Computed values

Cd₂Sc₂InGaO₈ [#12], -2% biaxial strain in the (010) plane / GGA-PBE / volume 13 Å³/atom
YbMnO₂ [#166] / PET-OMat-S (machine-learned potential) (remark: not the ground state) / elastic constant C44 33.81 GPa / Poisson's ratio (Hill average) 0.315 / longitudinal speed of sound in a polycrystal 4.434 km/s / transverse speed of sound in a polycrystal 2.303 km/s / elastic Debye temperature 331.5 K
NbMo₃S₈ [#44], -2.4% uniaxial strain along [100], other dimensions held / DFT-LDA / energy relative to the unstrained cell 7.687 meV/atom / uniaxial stress, positive in tension -6.079 GPa
beta-silicon nitride [#176], -2% uniaxial strain along [1-100] / r²SCAN / hole mass (harmonic mean over directions) 0.993 m_e / energy relative to the unstrained cell 4.398 meV/atom / uniaxial stress, positive in tension -6.674 GPa